Simulation summary

mercury(II) hydroxide nitrate (P21/c) was studied in HSE06, where its calculated least direct gap equals 3.78 eV, its calculated band gap with spin-orbit coupling equals 3.73 eV and its calculated least direct gap with spin-orbit coupling equals 3.73 eV.

Within r2SCAN+U, ZnCoGe2O6 (P-1) is found to have a mean spins with what they induce (Co) of 3 μB.